Calculated properties

Crystal  Space group  Theory  Result
Zr₂Ti₂In  I4/mmm  r²SCAN  In 5p electron count per atom (filled states) 2.3; barycentre of the filled part of the In 5p band referenced to the Fermi energy -2.85 eV
C₁₁H₁₁N₃O₆S  Cc  r²SCAN+rVV10  N 2p electron count per atom (filled states) 3.0; mean energy of the filled nitrogen 2p states measured from the valence band edge -6.73 eV; S 3p electron count per atom (filled states) 1.5; mean energy of the filled sulfur 3p states measured from the valence band edge -6.93 eV